Calculated properties

compound; symmetry; case; method; remark; maximum zone-center phonon frequency (no LO-TO splitting) [cm-1]
AlAsIn2N2; No. 156; -; PET-OMat-S (machine-learned potential); without LO-TO splitting; 693
ilmenite-type manganese metastannate; No. 148; -; r²SCAN; "not the ground state; without LO-TO splitting"; 609
Ta2Ti2GeSi; P4mm; -; GGA-PBEsol; without LO-TO splitting; 418
Ni2TeY2; No. 187; biaxially strained by +2% in the (0001) plane; r²SCAN; without LO-TO splitting; 209
BaIr2O6; No. 162; -; MACE-MPA-0 (machine-learned potential); without LO-TO splitting; 570
InGa3P3As; R3m; -; GFN1-xTB (tight binding); without LO-TO splitting; 345
InLaSe2; No. 31; -; GGA-PBEsol; without LO-TO splitting; 197
BiF5K2O; No. 107; -; SevenNet-0 (machine-learned potential); without LO-TO splitting; 621
HgS3TeZn3; No. 160; -; Stillinger-Weber (force field); without LO-TO splitting; 452
AgLiS; No. 67; -; MACE-MPA-0 (machine-learned potential); without LO-TO splitting; 335
Rh5Pb3; Cmmm; -; r²SCAN; without LO-TO splitting; 200
In4S4SeTe; No. 44; -; r²SCAN; without LO-TO splitting; 345